{"formula": "a shorted capacitor of tetragonal (P4mm) PbZr0.5Ti0.5O3 (001) between Ir-ended IrAl(001) electrodes", "case": "16 cation planes thick, ending in (Zr,Ti)O2 below and PbO above, ordered alloy, CsCl-type IrAl strained to fit the film, abrupt single-domain model, polarized away from the top interface", "xc": "RPBE on r2SCAN+rVV10 geometries", "remark": "not checked against measurements; the electrode is strained by up to 5.7%; carriers spilled into the film in r2SCAN+rVV10, so barriers and fields reflect a pinned band edge, not the interface", "E_z in the film (+z along the out-of-plane polarization) [MV/cm]": -4.5}
{"formula": "amorphous In-Zn oxide (In:Zn = 1:5)", "case": "O atom (of a hydroxyl; neighbours Zn at 2.04 Å (which has 4 O), Zn at 2.06 Å (4 O), Zn at 2.09 Å (4 O); H at 0.977 Å; 0.98 Å from the defect) at interstitial H (charge -1; as a hydroxyl; nearest metals Zn at 2.4 Å, Zn at 2.4 Å, Zn at 2.5 Å, Zn at 2.6 Å and Zn at 2.6 Å)", "xc": "HSE06 ΔSCF on r2SCAN geometries", "remark": "a learned potential made the glass; it may ionize in a larger cell; metals trap two of the electrons, and in HSE06 such forms are almost never as stable as charge +1; includes a lasting rearrangement of the glass; without the cell's charged background, about 0.2 eV higher per unit of positive charge", "O 1s XPS binding energy shift vs. the mean over O atoms in the defect-free film [eV]": 1.84}
{"formula": "cubic purple gold (AuAl2)", "sg": "Fm-3m", "case": "self-supporting film (orientation (100), thickness 2.9 nm), 19 atomic layers, both faces Al-terminated, 300 K, current along [001]", "xc": "PBEsol on rescaled r2SCAN geometries", "remark": "not checked against measurements", "ballistic electrical conductance per unit transverse length [G₀/nm]": 28.6, "ballistic conductance per unit area [×10¹⁵ S/m²]": 0.764, "ballistic conductance per unit area normalised by its bulk value": 1.03, "conductivity normalised by its bulk value at the same constant τ": 0.867}
{"formula": "Hf–N bond cleavage in HfF3-NHHf(OH)3 (a cluster model of the oxidized hafnium nitride surface) by F⁻ in aqueous solution", "case": "3 further explicit waters, etchant at 1 mol/L, a path on which the metal first binds the new group", "xc": "ωB97M-V/SMD//B3LYP-D4", "remark": "this method missed its lab check; the metal has fewer neighbors than in many solids, so may react far more easily than its film; the metal may hold too few waters; ωB97M-V's barriers on metals are below measured ones; forms with a further bridge, which can be much lower, were left out", "gas-phase electronic term ΔE‡_gas of the Gibbs energy of activation at 25 °C [kJ/mol]": 86.0, "continuum solvation component of the Gibbs free energy barrier at 25 °C [kJ/mol]": -3.2, "zero-point energy contribution to the Gibbs free energy of activation at 25 °C [kJ/mol]": 5.5, "thermal enthalpy component of the free energy barrier at 25 °C [kJ/mol]": -6.6, "−TΔS contribution to ΔG‡ at 25 °C [kJ/mol]": 15.2}
{"formula": "cubic cobalt monosilicide (CoSi)", "sg": "P213", "case": "self-supporting film (orientation (111), thickness 0.76 nm), 12 atomic layers, unlike faces with the top one Co-terminated and cut 0.71 Å above the next Si layer, with 3 H atoms/nm² adsorbed in an ordered layer on the top face", "xc": "PBEsol on rescaled r2SCAN geometries", "remark": "this method missed its lab check on elements' work functions", "WF (avg. of top and bottom faces) [eV]": 4.85}
{"formula": "4H-silicon carbide", "sg": "P63mc", "case": "oxygen in an interstitial position complexed with a substitutional beryllium impurity at the silicon site, in its lowest form at each charge", "xc": "HSE06", "remark": "its two charges lie on unlike sites or axes; not checked against measurements", "trap level E_t − E_v (-/2-) [eV]": 1.85, "pressure coefficient of the energy separation from the VBM up to the (-1/-2) level [meV/GPa]": -3, "shift per unit pressure of the (-1/-2) trap depth measured from the conduction band edge, E_C − E_T [meV/GPa]": 6}
{"formula": "Mn_5 on clean GaAs(110)", "case": "lowest form found, unreacted with the surface", "xc": "r2SCAN+rVV10", "remark": "this method missed its lab check; a larger cell may hold a lower, longer shape; the flat form isn't level", "cluster binding energy per atom vs. separated adatoms on the surface (positive = bound) [eV]": 0.22, "binding energy per atom relative to free atoms (positive = bound) [eV]": 2.55}
{"formula": "gas-phase formation of Re(OOH)Cl4 and HCl from ReCl5 and H2O2 by protonolysis", "xc": "CCSD(T)//ωB97X-D3(BJ)", "remark": "the same calculation in ωB97M-V missed its lab check on transition metals' reaction enthalpies; strong spin-orbit coupling is left out", "H(products) − H(reactants) at 298 K [kJ/mol]": -26.5}
{"formula": "cubic nickel monoaluminide (NiAl)", "sg": "Pm-3m", "case": "random substitution of aluminum by tantalum, 6.1 per 100 lattice sites, or 12% of the Al sites, begun with parallel moments, atoms at rest, averaged over directions, two spin channels in parallel", "xc": "r2SCAN + Kubo-Greenwood on PBEsol geometries", "remark": "spin mixing could raise it; this functional tends to overestimate metals' moments", "ρ_0 [μΩ·cm]": 63.4, "specific residual resistivity of the defects ρ_0/c [μΩ cm per % of sites]": 10}
{"formula": "gas-phase formation of Nb(PH2)F4 and HF from NbF5 and PH3 by protonolysis", "xc": "PW6B95-D3(BJ)//ωB97X-D3(BJ)", "remark": "the same calculation in ωB97M-V missed its lab check on activation energies", "Δ‡H at 298 K (singlet PES, referenced to separated reactants) [kJ/mol]": 115.9}
{"formula": "clean Ru(0001)", "case": "band of the in-plane vibration of H bonded to three Ru (the lower in wavenumber of 2 such; one mode per cell) at the reacting site after the step C5H5* → C5H4* + H* (earlier: Cp is adsorbed alone), 1.0 nm² cell", "xc": "r2SCAN+rVV10", "remark": "not checked against measurements; the product may have lower forms", "out-of-plane IR intensity per cell [km/mol]": 0.0}
{"formula": "Si(100)-(2×1), with one H on each dimer atom", "case": "etch step (*Si)2(*SiH)SiF + HF(g) + H2O(g) → (*Si)(*SiH)SiF2 + *SiH + H2O(g) (HF breaking the Si-Si back bond, with H2O as the proton's relay; doped with P; P in place of a subsurface Si, two bonds from the site), 1.18 nm² cell", "xc": "rev-vdW-DF2//r2SCAN+rVV10", "remark": "r2SCAN+rVV10 missed its lab check on barriers; for very heavy doping, and the dopant's effect is uncertain by about 0.1 eV", "reverse barrier height measured from the adsorbed product state [eV]": 0.89}
{"formula": "gas-phase dissociation Ti(OMe)3(SMe)⁺ → Ti(OMe)3 + SMe⁺ (rearranged)", "xc": "ωB97M-V//ωB97X-D3(BJ)", "remark": "not checked against measurements", "dissociation energy at 0 K [eV]": 2.79}
{"formula": "a-InGaZnO (In:Ga:Zn = 1:3:6)", "case": "Ga atom (neighbours O at 1.83, 1.84 and 1.90 Å; H at 1.61 Å; nearest metal Zn at 2.99 Å; 1.61 Å from the defect) at an O vacancy holding one H (charge +1; as H on metal; the missing O was bonded to 2 Ga and 2 Zn; nearest metals Zn at 1.8 Å, Ga at 1.9 Å, Ga at 2.4 Å, Zn at 2.4 Å and Ga at 3.5 Å)", "xc": "LAK on r2SCAN geometries", "remark": "such values missed their lab check; a learned potential made the glass", "gallium-71 quadrupolar coupling C_Q [MHz]": 14.8, "EFG tensor asymmetry": 0.01}
{"formula": "OH-terminated α-cristobalite SiO2(101), 4.9 single SiOH/nm²", "case": "reaction O-Co(acac)2* + H2O → O-Co(OH)(acac)* + Hacac (co-reactant's ligand exchange; following O-H* + Co(acac)3 → O-Co(acac)2* + Hacac; the grafted Co is bonded to one O and one OH of the surface), 1.63 nm² cell", "xc": "HSE06-D3(BJ)//r2SCAN+rVV10", "remark": "not checked against measurements; a structure isn't fully relaxed", "energy of adsorption before reaction, with negative values for bound states [eV]": -0.85, "net reaction energy including product desorption, from separated reactants to separated products [eV]": 1.39, "E_rxn at the most stable site found (separated products vs. separated reactants) [eV]": 1.17, "product-complex energy relative to the separated reactants (products adsorbed, not yet desorbed) [eV]": 0.15, "energy cost of desorbing the gaseous product from the surface [eV]": 1.24}
{"formula": "HCOOH* → COOH* + H* on acac-precovered Ir(111) (1.9 acac/nm²)", "case": "1.61 nm² cell, acac: acetylacetonate", "xc": "RPBE//rev-vdW-DF2", "remark": "any barrier to entering the layer is left out", "apparent activation barrier, referenced to the gas-phase reactant [eV]": 0.91}
{"formula": "(Ba,Nb)-codoped ZrO2 in the non-polar Pbcn phase, with Ba on 6.25% and Nb on 12.5% of cation sites", "case": "stress-free, one quasi-random Zr26Nb4Ba2O64 cell", "xc": "r2SCAN", "remark": "not checked against measurements", "short lattice constant of the pseudocubic cell [Å]": 5.005, "intermediate pseudocubic lattice parameter [Å]": 5.252, "longest pseudocubic lattice constant [Å]": 5.697}
{"formula": "h-BN", "sg": "P63/mmc", "case": "B on N's site next to N on B's site, at the measured lattice, charge -1, spin 1/2, about C1 symmetry, nucleus: B with 2 N at 1.38 to 1.47 Å and 1 B at 1.60 Å, 1.6 Å from the atom with the most spin", "xc": "HSE06", "remark": "this charge is never the stable one; in a test radical the isotropic part was over 25% off the all-electron value", "principal ¹¹B hyperfine coupling constant of smallest magnitude [MHz]": -20.9, "principal ¹¹B hyperfine coupling constant with the second-largest absolute value [MHz]": -22.4, "¹¹B principal hyperfine component A_zz (largest in magnitude) [MHz]": 27.8, "core contribution to A_iso(¹¹B) [MHz]": -21.7}
{"formula": "the aqueous cleavage of the Ge-O bond of Ge(OH)3-OGe(OH)3 (a cluster model of GeO2) by acid hydrolysis with H3O⁺", "case": "4 further explicit waters, etchant at 1 mol/L, associative path", "xc": "ωB97M-V/SMD//B3LYP-D4", "remark": "this method missed its lab check; probably too high, as the hydronium must stay beside the bond", "ΔG(separated reactants → reactant complex) at 25 °C [kJ/mol]": 18.4, "Gibbs free energy of the first transition state (Ge-O bond formation) relative to the separated reactants at 25 °C [kJ/mol]": 38.5, "free energy of intermediate 1 (adduct) at 25 °C with respect to the separated reactants [kJ/mol]": 34.7, "ΔG of the second intermediate vs. separated reactants (adduct, 25 °C) [kJ/mol]": 37.8, "relative free energy ΔG of the adduct INT3 at 25 °C with the separated reactants as reference [kJ/mol]": 42.6, "G_rel of the 4th TS (Ge–O bond-breaking step, 25 °C, separated reactants as reference) [kJ/mol]": 44.0}
{"formula": "uncoated GaN(10-10) substrate", "case": "ordered monolayer of the amine C8H19N (R-NH2 → RNH2*, R = octyl)", "xc": "rev-vdW-DF2", "remark": "not checked against measurements; a small difference, which magnifies errors; at one density or more, protons moved, so the layer isn't quite the equation's product", "ΔE per added molecule (2.43 → 3.04 molecules/nm², ΔE < 0 favorable) [eV]": -3.7, "ΔE per added molecule (3.04 → 4.06 molecules/nm², ΔE < 0 favorable) [eV]": -1.9}
{"formula": "alpha-aluminium oxide", "sg": "R-3c", "case": "substitutional yttrium impurity at the aluminum site complexed with a substitutional calcium impurity at the aluminum site, charge -1, atom: O with 2 Al at 1.79 to 1.90 Å, 1 Y at 2.04 Å and 1 Ca at 2.23 Å, 2.0 Å from the defect", "xc": "r2SCAN ΔSCF", "remark": "such values missed their lab check", "O 1s XPS chemical shift relative to the defect-free host [eV]": -1.46, "initial-state contribution to the O 1s core-level shift relative to the perfect crystal [eV]": -1.30, "final-state contribution to the O 1s core-level shift relative to the perfect crystal [eV]": -0.16}
{"formula": "TaN", "sg": "P-6m2", "case": "cleavage through a sheet of interstitial O in the (10-10) plane, WC-type structure, 2.95 O per nm² or 1 per 4 primitive cells of the plane, neutral cell, cut between atomic planes 1.70 Å apart, with N outermost on one side and Ta on the other", "xc": "r2SCAN+rVV10 on r2SCAN geometries", "remark": "not checked against measurements; r2SCAN probably overstates the clean faces' magnetism; the clean faces are a reconstruction, which may need heat to form", "change in relaxed ideal work of fracture per O atom (energy at the new surface minus that in the bulk, negative if embrittling) [eV]": -2.14, "relative change in relaxed work of separation with respect to the pure crystal [%]": -20.5, "relaxed work of separation W_sep (both surfaces combined) [J/m^2]": 3.93}
{"formula": "ZrSi2", "sg": "Cmcm", "case": "Ca migration by the vacancy mechanism, on Si's site, paired with a vacancy of Si, axes c < a < b", "xc": "PBEsol on r2SCAN geometries", "remark": "the same calculation in r2SCAN missed its lab check", "activation energy of diffusion at a fixed vacancy concentration [eV]": 0.71}
{"formula": "reactant complex of the gas-phase ligand exchange TiCpCl3 + AlH3 → TiHCl3 + AlH2Cp", "case": "singlet", "xc": "PW6B95-D3(BJ)//ωB97X-D3(BJ)", "remark": "not checked against measurements", "enthalpy relative to the separated reactants at 298 K [kJ/mol]": -98.4}